First-principles data

Crystal & Space group & System & Method & Remark & Result \\
\hline
P adatom layer on CoAl(110) terminated by both Al and Co atoms & - & surface cell area 0.91 nm² & rev-vdW-DF2 & - & work function of the adsorbate-covered surface at 6.6 per nm² 5.51 eV; average Bader charge per adsorbate at a coverage of 6.6 nm⁻² -0.56 e; work function of the adsorbate-covered surface at 8.8 per nm² 5.62 eV; average Bader charge per adsorbate at a coverage of 8.8 nm⁻² -0.56 e; work function of the adsorbate-covered surface at 11.0 per nm² 5.17 eV; average Bader charge per adsorbate at a coverage of 11.0 nm⁻² -0.39 e \\
initially bare Pd(111), after adsorbing 22.9 H per nm² & - & 0.79 nm² cell & r2SCAN+rVV10 & its electronic state is in doubt; r2SCAN+rVV10's magnetism here may be an artefact; this method missed its lab check on level shifts & Φ 5.47 eV; change in work function from the unmodified surface 0.21 eV \\
cubic Ta & Im-3m & freestanding 1.17-nm-thick (110)-oriented thin film, 5-layer slab & r²SCAN & this method missed its lab check on elements' work functions & work function Φ 4.84 eV \\
free-standing pristine graphene & - & - & r2SCAN+rVV10 & - & work function 4.26 eV \\
cubic Ir & Fm-3m & freestanding 0.44-nm-thick (111)-oriented thin film, 2-layer slab & r²SCAN & this method missed its lab check on elements' work functions & work function Φ 5.46 eV \\
cubic CoSi2 & Fm-3m & freestanding 3.07-nm-thick (111)-oriented thin film, 30-atomic-layer slab, Si-terminated on both sides, unrelaxed spacing of 0.77 Å to the subsurface Co layer, ordered H adlayer of 8.2 atoms/nm² on the top surface & PBEsol on rescaled r2SCAN geometries & this method missed its lab check on elements' work functions & electron work function W, mean of the top and bottom sides 4.68 eV \\
Ti on Ir(110) in pseudomorphic registry & - & 1-monolayer film & r2SCAN+rVV10 & - & Φ 3.53 eV; shortest adlayer–Ir(substrate) interatomic distance, first adlayer 2.59 angstrom; Bader charge q per atom, first atomic layer 1.15 e; size of the outermost atomic layer's Hirshfeld spin moment, per atom 0.83 μ_B; d-band center (εd) of the topmost layer relative to EF 0.99 eV \\
adsorbate-free Rh(111) & - & 0.75 nm² surface cell & r2SCAN+rVV10 & r2SCAN+rVV10's magnetism here may be an artefact & Φ 5.24 eV \\
an adlayer of atomic Al on Ni(111) & - & 0.85 nm² cell & rev-vdW-DF2 & - & work function of the adsorbate-covered surface at 1.2 per nm² 4.85 eV; average Bader charge per adsorbate at a coverage of 1.2 nm⁻² 1.00 e; work function of the adsorbate-covered surface at 9.4 per nm² 4.63 eV; average Bader charge per adsorbate at a coverage of 9.4 nm⁻² 0.85 e; work function of the adsorbate-covered surface at 11.8 per nm² 4.64 eV; average Bader charge per adsorbate at a coverage of 11.8 nm⁻² 0.73 e \\
CH3C adlayer on Si-terminated TiSi2 (C54) (111) & - & surface cell area 1.36 nm² & rev-vdW-DF2 & the surface itself rearranges; at best metastable in rev-vdW-DF2 & work function of the adsorbate-covered surface at 10.3 per nm² 3.73 eV; average Bader charge per adsorbate at a coverage of 10.3 nm⁻² -1.71 e \\
tetragonal WSi2 & I4/mmm & free-standing [100] nanowire (d = 1.26 nm), wire stoichiometry W10Si20, 30 atoms in the 1D unit cell & PBEsol on rescaled r2SCAN geometries & this method missed its lab check on elements' work functions & work function Φ 4.66 eV \\
Re on Nb(110) in pseudomorphic registry & - & 3 atomic layers thick & r2SCAN+rVV10 & - & Φ 4.74 eV; shortest adlayer–Nb(substrate) interatomic distance, first adlayer 2.72 angstrom; Bader charge q per atom, first atomic layer -0.45 e; size of the outermost atomic layer's Hirshfeld spin moment, per atom 0.00 μ_B; d-band center (εd) of the topmost layer relative to EF -0.67 eV \\
layer of atomic hydrogen adsorbed on silicon-terminated HfSi(210) (cell axes ordered b < c < a) & - & surface cell area 1.07 nm² & rev-vdW-DF2 & the surface itself rearranges; at best metastable in rev-vdW-DF2 & work function of the adsorbate-covered surface at 23.4 per nm² 4.92 eV; average Bader charge per adsorbate at a coverage of 23.4 nm⁻² -0.54 e \\
pseudomorphic Os on clean TiC(100) & - & 1-monolayer film & r2SCAN+rVV10 & - & Φ 4.11 eV; shortest adlayer–C(substrate) interatomic distance, first adlayer 1.88 angstrom; Bader charge q per atom, first atomic layer -0.21 e; size of the outermost atomic layer's Hirshfeld spin moment, per atom 0.00 μ_B; d-band center (εd) of the topmost layer relative to EF -1.06 eV \\
cubic PtAl & P2_13 & freestanding 1.46-nm-thick (100)-oriented thin film, thickness 12 atomic layers, two mixed Al/Pt surfaces, each cut 0.92 Å above the underlying Al/Pt layer & r²SCAN & this method missed its lab check on elements' work functions & work function Φ 4.49 eV \\
C adatom layer on NiSi(111) terminated by both Ni and Si atoms & - & surface cell area 1.16 nm² & rev-vdW-DF2 & lies above a mixture of thinner and denser layers in rev-vdW-DF2 & work function of the adsorbate-covered surface at 3.5 per nm² 4.85 eV; average Bader charge per adsorbate at a coverage of 3.5 nm⁻² -2.18 e \\
an adlayer of atomic Cl on Al-terminated Al3Ti(110) & - & 1.4 nm² cell & rev-vdW-DF2 & - & work function of the adsorbate-covered surface at 0.7 per nm² 4.43 eV; average Bader charge per adsorbate at a coverage of 0.7 nm⁻² -0.88 e; work function of the adsorbate-covered surface at 2.9 per nm² 4.71 eV; average Bader charge per adsorbate at a coverage of 2.9 nm⁻² -0.87 e; work function of the adsorbate-covered surface at 4.3 per nm² 4.88 eV; average Bader charge per adsorbate at a coverage of 4.3 nm⁻² -0.86 e \\
free-standing monolayer 1T-TiS2 with one S vacancy in the upper face & - & periodic sheet model, 47 atoms per supercell & r2SCAN+rVV10 & - & work function (upper face) 5.68 eV \\
cubic Ag & Fm-3m & free-standing [110] nanowire (d = 1.03 nm), 14 atoms in one repeat length & PBEsol on rescaled r2SCAN geometries & this method missed its lab check on elements' work functions & work function Φ 4.34 eV \\
Pd on Ir(111) in pseudomorphic registry & - & 2 atomic layers thick & r2SCAN+rVV10 & - & Φ 5.32 eV; shortest adlayer–Ir(substrate) interatomic distance, first adlayer 2.73 angstrom; Bader charge q per atom, first atomic layer 0.04 e; size of the outermost atomic layer's Hirshfeld spin moment, per atom 0.00 μ_B; d-band center (εd) of the topmost layer relative to EF -1.93 eV \\
SiH/Ru(10-15) & - & surface cell area 1.35 nm² & rev-vdW-DF2 & - & work function of the adsorbate-covered surface at 10.3 per nm² 4.66 eV; average Bader charge per adsorbate at a coverage of 10.3 nm⁻² 0.40 e; work function of the adsorbate-covered surface at 11.8 per nm² 4.49 eV; average Bader charge per adsorbate at a coverage of 11.8 nm⁻² 0.42 e; work function of the adsorbate-covered surface at 13.3 per nm² 4.41 eV; average Bader charge per adsorbate at a coverage of 13.3 nm⁻² 0.43 e \\
cubic Cu & Fm-3m & free-standing [110] nanowire (d = 1.02 nm), 18 atoms in one repeat length & r²SCAN & this method missed its lab check on elements' work functions & work function Φ 4.42 eV \\
pentane-2,4-dionate on the Mo(110) surface & - & 1.75 nm² cell, acac: acetylacetonate & rev-vdW-DF2 & - & work function of the adsorbate-covered surface at 2.3 per nm² 3.74 eV; average Bader charge per adsorbate at a coverage of 2.3 nm⁻² -1.73 e; work function of the adsorbate-covered surface at 2.9 per nm² 3.62 eV; average Bader charge per adsorbate at a coverage of 2.9 nm⁻² -1.73 e \\
cubic Al3Sc & Pm-3m & freestanding 0.72-nm-thick (110)-oriented thin film, 5 atomic layers, Al-terminated on both sides, ordered N adlayer of 4.2 atoms/nm² on the top surface & PBEsol on rescaled r2SCAN geometries & this method missed its lab check on elements' work functions & electron work function W, mean of the top and bottom sides 4.24 eV \\